First-principles data

| Formula | Case | Functional | Remark | Result |
|---|---|---|---|---|
| cyclo[CCCH(O)CHCHCH] adsorbed on Mo(110) | - | optB88-vdW//rev-vdW-DF2 | the same calculation in rev-vdW-DF2 missed its lab check | ΔEf (vs. H2O(g), CH4(g), H2(g)) 4.97 eV |
| an interstitial O2 molecule in amorphous Ga-Zn oxide (Ga:Zn = 1:2) | at a site beside a void where it rests at charge 0 as a triplet O2 molecule, with O bonded to no metal, and O bonded to no metal, Fermi level at the conduction band minimum, against O2 gas | HISS | a learned potential made the glass; not checked against measurements, and a related check on crystals missed; without dispersion; one site in one model | formation energy in charge state 0 0.14 eV; formation energy in charge state -1 -0.92 eV |
| Cl on O's site in amorphous InGaZnO4 (cooled at 3 K/ps) | at an O site originally bonded to Ga at 1.85 Å, Zn at 1.96 Å, In at 2.16 Å, In at 2.38 Å, Fermi level at the conduction band minimum, against ½Cl2 and ½O2 | DD-PBE0 | a learned potential made the glass; not checked against measurements; one site in one model | formation energy in charge state +1 3.41 eV; formation energy in charge state -1 4.12 eV |
| OH adsorbed on Rh(211) | - | optB88-vdW//rev-vdW-DF2 | the same calculation in rev-vdW-DF2 missed its lab check | reaction energy of formation from gaseous H2O and gaseous H2 -0.62 eV |